First-principles data

Formula, Symmetry, System, Functional, Remark, Result, lab value
monoclinic Mg2Zn3S5, Cm, "neutral vacancy on the S sublattice (VS) (site 5 of 5), 30-atom cell, from the pure elements", TPSS, doubtful: it includes the strain energy of another functional's geometry, energy of formation 3.9 eV, -
HfTiO4, C2/m, "(001) surface, 6.5 Å film", optB88-vdW, -, ionisation energy 8.5 eV, -
rutile ruthenia(0 0 1) surface, -, 4.6 Å film, vdW-DF-C09, -, work function 4.4 eV, "RuO2 (P42/mnm): work function = 5 eV (approximate, electrode)"
SnSi3Ge4, Cm, "Al substituting for Si (site 1 of 3), 1 in 12", optB88-vdW, -, density of states within about 0.4 eV of the Fermi energy 0.115 states/eV per atom, -
tetragonal ZrWTe8(1 0 0) surface, P422, 13.0 Å film, DFT (PBEsol), -, density of states within about 0.2 eV of the Fermi energy 0.590 states/eV per atom, -
trigonal Mo4S5Te3, P3m1, "vanadium atom occupying a Mo lattice site (site 4 of 4), 1 in 16", r2SCAN meta-GGA, doubtful: it includes the strain energy of another functional's geometry, substitutional energy 0.0 eV, -
γ-Y2Si2O7, P21/c, "(010) surface, 10.8 Å film", HSE06@PBE, -, ionisation energy 7.7 eV, -
orthorhombic InBr (indium monobromide), Cmcm, "S atom occupying a Br lattice site (SBr), 1 in 12", rev-vdW-DF2, -, substitutional energy 1.4 eV, -
orthorhombic GaAl4Sb5(1 0 0) surface, Imm2, 8.7 Å film, HSE06 hybrid DFT, -, ionisation energy 5.2 eV, -
diamond cubic elemental silicon(1 1 1) surface, -, "9.4 Å film, hydrogen-capped", DFT (PBE), -, electron affinity χ 3.7 eV, -
orthorhombic CO2 (carbon dioxide), Ima2, "P atom occupying an O lattice site (PO) (site 2 of 3), 6.25% P", HSE06@PBE, doubtful, calculated width of the largest electronic gap close to EF 2.625 eV, -
MnReGe2, P21, -, r2SCAN meta-GGA, -, density of states within about 0.2 eV of the Fermi energy 0.523 states/eV per atom; spin polarisation in the vicinity of the Fermi level 1.87 %; maximum local spin moment 2.980 μ_B, -
trigonal Cd3S2Te(11-20) surface, P-3m1, 4.0 Å film, rev-vdW-DF2, -, ionisation energy 5.8 eV, -
rhombohedral NaLiTaNbO6, R3, -, DFT-LDA, -, calculated width of the largest electronic gap close to EF 3.038 eV; calculated energy separation between the highest filled and lowest empty states 3.038 eV, -
hcp elemental magnesium, P6_3/mmc, -, DFT (PBE), "doubtful: the k-mesh, or the interpolation on it, may be too coarse", density of states within about 0.2 eV of the Fermi energy 0.427 states/eV per atom, -
trigonal Ru3Ir, P-3m1, -, vdW-DF-cx, -, density of states within about 0.4 eV of the Fermi energy 0.868 states/eV per atom, -